Computed values

Q: What does r2SCAN give for CeTh<sub>3</sub>S<sub>8</sub> [#139]?
A: The nearest neighbours (Ce–S) is 2.86 Å and the nearest neighbours (Th–S) is 2.89 Å.

Task: estimate the r2SCAN+U result for K<sub>3</sub>AgPu<sub>2</sub>O<sub>9</sub> [#164].
Answer: nearest neighbours (Pu–O) 1.93 Å, nearest neighbours (Ag–O) 2.31 Å and nearest neighbours (K–O) 2.95 Å

Task: estimate the r2SCAN result for Ni<sub>21</sub>SnB<sub>20</sub> [#221].
Answer: nearest neighbours (B–B) 1.76 Å, nearest neighbours (Ni–B) 2.00 Å and nearest neighbours (Ni–Sn) 2.96 Å

Q: What does r2SCAN give for Nb<sub>4</sub>Ga<sub>2</sub>N [#55]?
A: The nearest neighbours (Nb–N) is 2.16 Å and the nearest neighbours (Ga–Ga) is 2.69 Å.

Q: What does r2SCAN+rVV10 give for RbKSeS [#156]?
A: The nearest neighbours (Se–S) is 2.29 Å, the nearest neighbours (K–S) is 3.16 Å and the nearest neighbours (Rb–S) is 3.44 Å.

Q: What does r2SCAN give for BaSrCeZrO<sub>6</sub> [#2]?
A: The nearest neighbours (Zr–O) is 2.10 Å, the nearest neighbours (Ce–O) is 2.23 Å, the nearest neighbours (Sr–O) is 2.55 Å and the nearest neighbours (Ba–O) is 2.69 Å.

Task: estimate the r2SCAN result for MgZrRhCu [#216].
Answer: nearest neighbours (Mg–Rh) 2.76 Å and nearest neighbours (Zr–Cu) 2.76 Å

Q: What does r2SCAN give for Rh<sub>2</sub>NiGe [#225]?
A: The nearest neighbours (Rh–Ge) is 2.57 Å and the nearest neighbours (Rh–Ni) is 2.57 Å.

Q: What does r2SCAN give for Ba<sub>6</sub>PdPtAu [#163]?
A: The nearest neighbours (Ba–Pt) is 3.15 Å, the nearest neighbours (Ba–Pd) is 3.18 Å and the nearest neighbours (Ba–Au) is 3.35 Å.

Q: What does r2SCAN give for SiO<sub>2</sub> [#140]?
A: The nearest neighbours (Si–O) is 1.60 Å.

Q: What does r2SCAN give for Ti<sub>2</sub>RuCu [#123]?
A: The nearest neighbours (Ti–Cu) is 2.65 Å and the nearest neighbours (Ti–Ru) is 2.65 Å.

Task: estimate the r2SCAN result for GdTbO<sub>2</sub>S [#156].
Answer: nearest neighbours (Gd–O) 2.29 Å, nearest neighbours (Tb–O) 2.29 Å and nearest neighbours (Tb–S) 2.89 Å

Task: estimate the r2SCAN result for KNaCeF<sub>6</sub> [#147].
Answer: nearest neighbours (Ce–F) 2.21 Å, nearest neighbours (Na–F) 2.27 Å and nearest neighbours (K–F) 2.67 Å

Task: estimate the r2SCAN result for Mg<sub>2</sub>Co<sub>2</sub>Ga [#71].
Answer: nearest neighbours (Co–Co) 2.35 Å, nearest neighbours (Co–Ga) 2.39 Å and nearest neighbours (Mg–Co) 2.70 Å

Q: What does r2SCAN give for Sr3Pt4In7 [C2/m]?
A: The nearest neighbours (Pt–In) is 2.73 Å and the nearest neighbours (Sr–Pt) is 3.21 Å.

Task: estimate the r2SCAN result for CmS2 [P21/c].
Answer: nearest neighbours (S–S) 2.14 Å and nearest neighbours (Cm–S) 2.81 Å